{"formula": "orthorhombic praseodymium scandate", "observed": "density = 5.965 g/cm³ (perovskite, from unit-cell volume)", "xc": "HSE06", "mass density [g/cc]": 5.94, "E_hull (compound itself excluded from the hull) [meV/atom]": -41}